Simulation summary

monoclinic Sr2Ti6O13 (strontium titanium oxide) [C2/m, #12]
functional: r²SCAN+U+rVV10
bulk modulus: 138 GPa

NiAl2O4 [Pnma]
functional: r²SCAN+U
bulk modulus: 175 GPa

trigonal Ga2HfTeSe3 [P3m1, #156]
functional: r²SCAN+rVV10
bulk modulus: 31 GPa

rhombohedral CaGe(BO3)2 [R-3, #148]
functional: r2SCAN
bulk modulus: 143 GPa

cubic lithium ferrite (LiFe5O8) [P4332, #212]
functional: r²SCAN+U
bulk modulus: 173 GPa

orthorhombic Lu2O2Te [Pmmn, #59]
functional: PBEsol
bulk modulus: 91 GPa

monoclinic HfV3OF17 [Pc, #7]
functional: r²SCAN+U+rVV10
bulk modulus: 23 GPa

cubic TlGa26SbAs26 [F-43m, #216]
functional: PBEsol
bulk modulus: 67 GPa

Mg3ZnBe4Te8 [P1]
functional: r²SCAN+rVV10
bulk modulus: 50 GPa

rhombohedral NaSr3SbO6 [R-3c, #167]
functional: r2SCAN
bulk modulus: 99 GPa

trigonal GaHfSe3 (gallium hafnium selenide) [P-3m1, #164]
functional: r²SCAN+rVV10
bulk modulus: 34 GPa

tetragonal Ag5Ga6O12 (silver gallium oxide) [I-4, #82]
functional: r2SCAN
bulk modulus: 97 GPa

monoclinic ScNb2N3 (scandium niobium nitride) [C2/m, #12]
functional: r2SCAN
bulk modulus: 279 GPa

rhombohedral SmUN2 (samarium uranium nitride) [R-3m, #166]
functional: r2SCAN
bulk modulus: 168 GPa

orthorhombic TaCoB (tantalum cobalt boride) [Pnma, #62]
functional: r2SCAN
bulk modulus: 291 GPa

rhombohedral Rb2Ca3Si4Te4O24 [R-3, #148]
functional: r²SCAN+rVV10
bulk modulus: 108 GPa

tetragonal Sr2TeF2 [I4/mmm, #139]
functional: r2SCAN
bulk modulus: 51 GPa

rhombohedral Ti2TaC2Sb2 [R-3m, #166]
functional: r2SCAN
bulk modulus: 57 GPa

monoclinic Li7Be4Mo9Si14N36 [Cm, #8]
functional: r²SCAN+rVV10
bulk modulus: 163 GPa

triclinic MnAl30HfO48 (manganese aluminum hafnium oxide) [P1, #1]
functional: r2SCAN
bulk modulus: 248 GPa

triclinic LAMOX (La2Mo2O9) [P1, #1]
functional: r2SCAN
bulk modulus: 85 GPa

cubic KWO3 (potassium tungsten oxide) [Pm-3m, #221]
functional: r2SCAN
bulk modulus: 226 GPa

cubic NaSrP (sodium strontium phosphide) [F-43m, #216]
functional: r2SCAN
bulk modulus: 35 GPa

cubic ordered Hf0.25Ti0.75C [Pm-3m, #221]
functional: r2SCAN
bulk modulus: 253 GPa

orthorhombic CaOsSi2 (calcium osmium silicide) [Cmcm, #63]
functional: r2SCAN
bulk modulus: 86 GPa

orthorhombic silver aluminum sulfide (AgAlS2) [Pna21, #33]
functional: r²SCAN+rVV10
bulk modulus: 72 GPa

rhombohedral Ti12Pt2Au4C9 (titanium platinum gold carbide) [R-3m, #166]
functional: r2SCAN
bulk modulus: 204 GPa

tetragonal Ti16N17 (titanium nitride) [I4/m, #87]
functional: r²SCAN+rVV10
bulk modulus: 288 GPa

triclinic Ti8Ru13Ge7 (titanium ruthenium germanide) [P-1, #2]
functional: r2SCAN
bulk modulus: 236 GPa

Ti5Ru10Sn2Si3 [C2/m]
functional: r²SCAN+rVV10
bulk modulus: 253 GPa

PtSnI6 [R-3]
functional: r²SCAN+rVV10
bulk modulus: 26 GPa

Zn3Si5C2N6 [I-43m]
functional: r2SCAN
bulk modulus: 216 GPa